Q: What does LAK on r²SCAN geometries give for Zn-substituted GaP (F-43m, 1.56% Zn occupancy on the Ga site, 3.9×10²⁰ cm⁻³) (non-SOC calculation, ordered array of neutral impurities, host at its undoped r2SCAN lattice constants) (remark: not checked against measurements)?
A: The free-hole density normalized to the dopant density (p/N_dop) is 1.

Q: What does LAK on r²SCAN geometries give for AlP (F-43m) with 6.25% of the Al atoms replaced by Be (1.5×10²¹ cm⁻³) (non-SOC calculation, ordered array of neutral impurities, host at its undoped r2SCAN lattice constants) (remark: not checked against measurements)?
A: The free-hole density normalized to the dopant density (p/N_dop) is 1.

Q: What does DFT-r2SCAN give for GaAlAs2 in the P-4m2 structure with 12.5% Mg occupancy of the Al sublattice (1.4×10²¹ cm⁻³) (atomically ordered alloy, neutral dopants on a regular lattice, r2SCAN cell of the dopant-free crystal, SOC off) (remark: not checked against measurements)?
A: The free-hole density normalized to the dopant density (p/N_dop) is 1.